First-principles data

According to DFT-HSE06, CaZnZr2N4 (Cmcm) has a calculated band gap of 1.4 eV.
At the DFT-HSE06 level, cubic Cs4SnGe3Cl12 (Im-3m, cubic) shows a calculated band gap of 1.2 eV.
At the DFT-HSE06 level, orthorhombic Tm2Cu2O5 (Pna21, orthorhombic) (remark: 4f levels left out) shows a calculated band gap of 3.6 eV.
According to DFT-HSE06, tetragonal Ba4Sb2O (I4mm, tetragonal) has a calculated band gap of 1.2 eV.